First-principles data

According to rev-vdW-DF2, the surface reaction CHCCHCHO_ads → CCHCHO_ads + CH_ads over Pt(111) (remark: not checked against measurements) has a surface reaction energy ΔE, each adsorbate in its own cell of -0.67 eV.

At the optB88-vdW on rev-vdW-DF2 geometries level, an ordered monolayer of the phosphonic acid C11H26NO3P (R-PO(OH)2 → RPO3H* + ½ H2, R = 11-aminoundecyl) on bare Au(111) (3.92 molecules per nm², 2 per cell) (remark: this kind of calculation missed its lab check; such changes were mostly too negative; noisy by about 0.05 eV; without the herringbone reconstruction) shows a work function shift ΔΦ on coating of -1.75 eV.

At the HSE06 ΔSCF level, an Al atom (bonded to 4 N at 1.85 to 1.95 Å; 4.3 Å from the defect's centre; 1.3 Å into the Al0.25Ga0.75N from the interface at the N face (000-1) of Al0.25Ga0.75N) at interstitial H (charge +1; 5.1 Å into the Al0.25Ga0.75N from the interface at the N face (000-1) of Al0.25Ga0.75N) in a stack of Si3N4 on the polar faces of Al0.25Ga0.75N (remark: atoms' shifts narrowly missed their lab check; one small model of the interface; the frozen core made Al's shifts 12% off in test molecules) shows a ΔBE (Al 2p, same atom, with defect minus without) of 0.88 eV.

At the r2SCAN+rVV10 level, an unsupported (0001) nanosheet of 6 cation layers taken from the wurtzite polymorph of ZnO (P6_3mc) (2×2 cell, with 4 × (OH⁻ added on the positive face and H⁺ added on the negative face) per 36 Å² cell) (remark: not checked against measurements; without spin, though a triplet is lower in r2SCAN+rVV10) shows an avg. O bond length (O CN = 3, negative polar face) of 1.97 Å, an average Bader charge of O bonded to 3 cations at the negative polar face of -1.26 e, a d$_{avg}$(OH–cation) for 3-fold coordination at the negative polar surface of 2.09 Å, an average net Bader charge of 3-fold cation-coordinated OH at the negative polar surface of -0.65 e and a mean Bader charge of H2O bound to no cations (at the polarization's negative face) of -0.04 e.

According to PBEsol, Ba/Zr co-doped SrTiO$_{3}$ perovskite (1 Ba replacing Sr and 1 Zr replacing Ti per 8 f.u.) (one quasi-random cell, stress-free, space group R3) (remark: not checked against measurements) has a lowest zone-centre optical mode frequency (40-atom cell, LO–TO splitting neglected) of 72 1/cm and a highest long-wavelength optical phonon frequency (40-atom cell, no longitudinal-transverse splitting) of 821 1/cm.

At the HSE06 level, Ti on Hf's site next to a vacancy of O in HfO2 [Pca21] (charge -2, spin 1, on the O site with 4 Hf at a mean 2.18 Å, about C1 symmetry, nucleus: Hf with 6 O at 2.06 to 2.22 Å, 3.21 Å from the atom with the most spin) (remark: hardly checked against measurements for such a metal; the electron may be partly the host's own; the isotropic part lacks core polarization) shows a smallest-magnitude principal value of the ¹⁷⁷Hf hyperfine tensor of -6.23 MHz, a ¹⁷⁷Hf principal hyperfine coupling constant (middle by magnitude) of -7.17 MHz and a ¹⁷⁷Hf HFC principal value A$_{ii}$ (greatest in magnitude) of -7.49 MHz.

According to r2SCAN on r2SCAN+rVV10 geometries, Cl-doped HfS$_{2}$ (P3̅m1), 5.56% Cl_S, 1.7×10²¹ cm⁻³ (bulk layered crystal, periodic array of neutral dopants, at the undoped r2SCAN+rVV10 lattice, no spin-orbit coupling) (remark: not checked against measurements) has a dopant scattering strength for electrons 0.17 eV from the band edge at scattering vector 0.76 Å⁻¹, as rms matrix element times cell volume of 17 eV Å³.

At the HSE06 on r2SCAN+rVV10 geometries level, an m-Hf$_{0.5}$Zr$_{0.5}$O$_{2}$ (001) slab in vacuum (P21/c, 6 cation layers) (Hf and Zr in alternate planes, with 3 H2O taken up on each face per 27 Å² cell) (remark: not checked against measurements; some molecules are loosely bound and turn easily; sensitive to the arrangement of H; the k-mesh can miss a band edge) shows an ionisation energy on the higher-vacuum-level side of 7.93 eV, an electron affinity of the surface with the higher vacuum level of 2.38 eV and an electron affinity of the surface with the lower vacuum level of 1.19 eV.

According to r2SCAN+rVV10, Se-for-anion substituted P42/nmc Hf$_{0.5}$Zr$_{0.5}$O$_{2}$, 6.25% of the anion sites (stress-free, one quasi-random Hf16Zr16O60Se4 cell) (remark: the tetragonal cell is distorted, and is tetragonal only on average) has a ρ of 8.097 g/cm³ and an effective polar phonon wavenumber of 209 1/cm.

At the r2SCAN + transition-state theory with a kT/h prefactor level, a threefold-coordinated N with a dangling bond (bonded to three Ga) near the HfO$_{2}$/GaN(0001) interface (1.2 Å into the GaN from interface 2, the N face, (000-1), of GaN against HfO2, total charge +1, reaction: among the atoms of N-H + H on an anion, a step that breaks N-H and O-H and forms N-H and O-H) (remark: one path at one site in one model; a more direct path may be much lower; not checked against measurements) shows a log10 of the ZPE-corrected forward rate constant in s⁻¹ at 125 °C of -2.5, a log10 of the ZPE-corrected forward rate constant in s⁻¹ at 400 °C of 4.0, a zero-point-corrected log10 of the reverse reaction rate in s⁻¹ at 125 °C of -2.5 and a zero-point-corrected log10 of the reverse reaction rate in s⁻¹ at 400 °C of 4.0.

According to HSE06 (partly with r2SCAN force constants) + T-matrix and Boltzmann transport, Fe on B's site in BN [F-43m] (charge -2, 3 unpaired electrons, no free-carrier scattering, 1e20 defects/cm³) (remark: the same calculation in r2SCAN missed its lab check on dopants that give free carriers; the defect's scattering is probably a little low; leaves out scattering by the defect's spin or reorientation; from a small supercell, whose images affect the defect strongly) has a phonon thermal conductivity at 300 K with defect-induced force-constant changes but no mass difference of 445 W/mK.

At the HSE06 on r2SCAN geometries level, an O atom (bonded to 2 In and 2 Zn; 3.85 Å from the defect) at an O vacancy (charge +2; the missing O was bonded to 2 In and 2 Zn; nearest metals Zn at 2.4 Å, In at 2.5 Å, Zn at 2.7 Å, In at 2.8 Å and Zn at 2.9 Å) in amorphous In-Zn oxide (In:Zn = 1:1) (remark: such values missed their lab check; a learned potential made the glass) shows a ¹⁷O C_Q of -2.05 MHz.